DFT results

At the rev-vdW-DF2//r²SCAN+rVV10 level, the reaction [C4H7O]* + HfCp(NMe2)3 → NMe2* + [C4H7O]Hf(C5H5)(NMe2)2* (HfCp(NMe2)3 = (cyclopentadienyl)tris(dimethylamido)hafnium) at a full inhibitor layer of butanal (bound by butanal → C4H7O* + ½ H2; 4.0 per nm²) on clean W(110) (1.48 nm² of surface per supercell) (remark: not checked against measurements; from a constrained structure, not a true saddle) shows a transition-state energy (relative to the separated reactants) of 4.09 eV and an activation barrier (from the adsorbed state) of 4.64 eV.

According to HSE06-D3(BJ)//r²SCAN+rVV10, the reaction O-H* + Ru(dmpd)2 → O-Ru(dmpd)* + Hdmpd (Ru(dmpd)2 = bis(2,4-dimethylpentadienyl)ruthenium) at a full inhibitor layer of acetic acid (bound by AcOH + OH* → C2H3O2* + H2O; 3.4 per nm²) on amorphous SiO$_2$ with 4.1×10¹⁴ OH/cm² (1.45 nm² of surface per supercell) (remark: not checked against measurements; from a constrained structure, not a true saddle; one patch of a glass that a learned potential made; the slab has a lower form) has a transition-state energy (relative to the separated reactants) of 0.99 eV, an activation barrier (from the adsorbed state) of 1.80 eV and a shift of the transition-state energy by the inhibitor (inhibited less uninhibited surface, each at its best site) of 0.81 eV.